gaseous TiHCl⁻, quartet, anion of: chlorohydridotitanium by ωB97X-D3(BJ) (remark: a ground state's spin is unsure) → ZPE 0.109 eV
gaseous AsHEt, name: ethylhydridoarsenic by binary-encounter-Bethe (BEB) theory on Hartree-Fock orbitals with an ωB97M-V threshold (remark: not checked against measurements) → kiz (Maxwellian, Te = 2 eV) 4.5e-16 m³/s, kiz (Maxwellian, Te = 3 eV) 3e-15 m³/s, kiz (Maxwellian, Te = 5 eV) 1.7e-14 m³/s, kiz (Maxwellian, Te = 10 eV) 7.9e-14 m³/s
2L α-In₂Se₃ (tetrahedral sides outward, AbBcA/BaCcB → AbBcA/CbAaC sliding), 2 GPa pressure applied perpendicular to the layers, first letter is the lowest site, anion sites in capitals by r²SCAN+rVV10 (remark: not checked against measurements; a layer's own planes slip at some shifts, so it may keep its form only by symmetry) → in-plane lattice constant held at the single-layer value 4.028 Å, change in the potential step ΔV = V(vacuum above) − V(vacuum below) -69.0 mV, switchable 2D polarisation (half the magnitude of the change in vertical dipole per unit area) 0.306 pC/m
the fourth transition state in the aqueous cleavage of the Si-O bond of Si(NHSiH3)2(OH)-OSiH3 (a cluster model of silicon oxynitride) by HF with H3O⁺, 3 further explicit waters, etchant at 1 mol/L, its parts already together, associative path; at this point: 2 H transfers by ωB97M-V/SMD//B3LYP-D4 → Wiberg bond index (WBI) for the Si-O bond to the departing group 0.45, IAO net charge q(Si) of the central atom 1.82 e, leaving-oxygen IAO charge -0.90 e
monolayer PtSe₂ on monolayer ZrS₂ in antiparallel AbC AcB stacking, stacking sequence read from the bottom up, capital letters denote anions, lattice-matched by strain by HSE06 on r²SCAN+rVV10 geometries (remark: not checked against measurements) → zone-center VBM energy with the top-side vacuum level set to zero -6.083 eV, contribution of layer 1 from the bottom to the valence band maximum 0.00 %, contribution of layer 2 from the bottom to the valence band maximum 100 %, EC(M) − E_vac,top -5.113 eV, fraction of the CBM probability density in layer 1 from the bottom 99 %, fraction of the CBM probability density in layer 2 from the bottom 1 %
Zr₂PdH₂ (zirconium palladium hydride) (I4/mmm, #139), r²SCAN geometry by r²SCAN+SOC → specific Sharvin conductance, (001) plane 0.742 ×10¹⁵ S/m², specific Sharvin conductance, (100) plane 0.769 ×10¹⁵ S/m², specific Sharvin conductance, (110) plane 0.788 ×10¹⁵ S/m², specific Sharvin conductance, (101) plane 0.781 ×10¹⁵ S/m², specific Sharvin conductance, (111) plane 0.798 ×10¹⁵ S/m²
TS for the gas-phase reaction of HF with Si(CH₃)(OSiH₃)₃ to give CH₄ and SiF(OSiH₃)₃, singlet path; second reactant: a molecular model of a methyl; surface modeled: a low-k organosilicate by ωB97X-D3(BJ) → Si-F distance (forming bond) 2.07 Å, forming-bond Si-F Mayer BO 0.42
gas-phase dissociative electron attachment e⁻ + nBuOH → nPr + CH2OH⁻, parent molecule: 1-butanol by CCSD(T)//ωB97X-D3(BJ) (remark: not checked against measurements) → minimum energy thermochemically required for the reaction at 0 K 3.84 eV
gas-phase dissociative ionization e⁻ + TeH(NHMe) → TeH⁺ + NHMe + 2 e⁻ by r²SCAN-D4//ωB97X-D3(BJ) (remark: not checked against measurements) → minimum energy thermochemically required for the reaction at 0 K 10.74 eV
ferroelectric orthorhombic zirconia, substitutional titanium impurity at the zirconium site by HSE06 → nearest-neighbour Ti–O distance, charge state -2 2.16 Å, distance of the Ti atom from the lattice site, charge -2 0.07 Å
Ga on Hf's site near the interface of amorphous HfO2 on amorphous InGaZn4O7, 6.1 Å into the amorphous HfO2 from interface 1, at a site bonded to 7 O by HSE06 (remark: one site in one model; includes a wider rearrangement of the stack; this method missed its lab check) → Et − Ev (+1/-1), a-InGaZn₄O₇ 1.68 eV, separation between the amorphous InGaZn₄O₇ conduction-band edge and the +1/-1 trap level, EC − Et 0.79 eV, Et − Ev (+1/-1), a-HfO₂ 1.56 eV, separation between the amorphous HfO₂ conduction-band edge and the +1/-1 trap level, EC − Et 4.00 eV
CN_ad → Cad + N_ad on Al/Co-terminated CoAl(110) by optB88-vdW//rev-vdW-DF2 (remark: not checked against measurements) → ΔE of reaction with adsorbates at infinite separation 0.12 eV
anatase titanium dioxide, pair made of a vacancy on the titanium sublattice and an interstitial hydrogen atom, charge -3, C1 symmetry, local vibrational mode: the 2nd highest of 2, a bend or wag of H across its bond to O by r2SCAN → harmonic isotopic shift on replacing ¹⁶O with ¹⁸O at a site 0.99 Å from the defect's H -3.8 cm-1
adsorbate-free Ir(111), As atom (bonded to 3 H, and to Ir of the surface) of intact adsorbed AsH3, θ = 0.98 nm⁻² by PBEsol ΔSCF on r²SCAN+rVV10 geometries (remark: its lab check passed, but had no case like this; its calibration, in a metal, may not carry over; at best metastable, as a reacted form is lower) → EB(As 3d5/2) (EF = 0, calibrated to one experimental line) 42.50 eV
gaseous HSCH2CH2SH, name: 1,2-ethanedithiol by binary-encounter-Bethe (BEB) theory on Hartree-Fock orbitals with an ωB97M-V threshold → maximum total electron ionization cross section σ_max 13.0 Å²
PH₃ adsorbate on Rh(111) by optB88-vdW//rev-vdW-DF2 (remark: the same calculation in rev-vdW-DF2 missed its lab check on binding energies) → harmonic Gibbs free energy of adsorption at 10 Pa and 200 °C -0.54 eV, harmonic Gibbs free energy of adsorption at 10 Pa and 300 °C -0.32 eV, harmonic Gibbs free energy of adsorption at 10 Pa and 400 °C -0.10 eV
polar orthorhombic (Pca21) ZrO2 with Si on 6.25% of the cation sites and uncompensated vacancies on 3.12% of the O sites, stress-free, one quasi-random Zr30Si2O62 cell, uniform polarization reversal with oxygen crossing the cation planes, through Pbcm by r²SCAN+rVV10 → volume per cation at the transition state 33.09 Å^3, calculated energy gap (at the transition state) 1.31 eV
S substituting for Si at the (101) twin boundary in MnP-type NiSi, 0.99 solute atoms per nm² by r2SCAN (remark: a lower structure may exist) → d_min(S-Ni) 2.17 Å, d_min(S-Si) 2.74 Å, Q_Bader of solute S -0.66 e, normal expansion relative to the clean grain boundary 0.03 Å
O vacancy close to the interface between SiO₂ and the underlying Si₃N₄, 1.4 Å deep in the a-SiO₂ layer measured from interface 2, bonded to 2 Si by HISS (remark: one site in one model; the defect moves or rebonds away from this site; the same calculation in HSE06 missed its lab check) → effective electron correlation energy, U_eff, of the defect in charge state +1 -0.54 eV
amorphous Al2O3 with 7.2 OH per nm², reaction [C2H3O2]* + Mo(C6H6)2 → [C2H3O2]Mo(C6H6)* + C6H6 at a full inhibitor layer of acetic acid (bound by AcOH + OH* → C2H3O2* + H2O; 5.4 per nm²), less one molecule per cell,, 1.11 nm² cell, gas at 10 Pa by transition-state theory on HSE06-D3(BJ)//r²SCAN+rVV10 (remark: not checked against measurements; a lower path may exist; a structure isn't fully relaxed; from a constrained structure, not a true saddle; one patch of a glass that a learned potential made; the constraint may raise the top; the reference layer relaxed to a lower form; the slab has a lower form; the true top may be higher; with estimated vibrations) → log10(r_net / s⁻¹) per site at 150 °C, competing reactions neglected -23.6, log10(r_net / s⁻¹) per site at 250 °C, competing reactions neglected -19.3, log10(r_net / s⁻¹) per site at 350 °C, competing reactions neglected -16.3
reactant complex of the gas-phase oxidative addition MoHCp(CO)2 + NH3 → MoH2(NH2)Cp(CO)2, singlet spin state by r²SCAN-D4//ωB97X-D3(BJ) (remark: not checked against measurements) → ΔH_298 with respect to the isolated reactants -128.8 kJ/mol
dissociation step *HCOOH → *HCO + *OH on F/Mo(110) with 7.1 F atoms per nm² already on the surface, simulation cell of 1.12 nm² in the surface plane by optB88-vdW//rev-vdW-DF2 (remark: not checked against measurements; the layer rearranges into a higher form than its reference, and a lower one may exist) → ΔE of reaction with adsorbates at infinite separation -1.14 eV
second intermediate in the aqueous cleavage of the Si-N bond of Si(NHSiH3)3-NH2 (a cluster model of silicon nitride) by H3PO4 with H3O⁺, 3 further explicit waters, etchant at 1 mol/L, its parts already together, associative path; at this point: adduct by B3LYP-D4/C-PCM → distance between the central Si and the leaving N 2.011 Å, new-bond length d(Si–O) 1.776 Å, angle between the newly formed bond and the leaving-group bond 174 °
aqueous [Pb(C₆H₄O₂)(H₂O)₂] complex, seesaw, singlet, ligand bound by 2 phenolic O; ligand, in any protonation state: catecholate by ωB97M-V/SMD//B3LYP-D4 with 12 explicit outer waters → sum of IAO charges on the outer-shell water molecules -0.08 e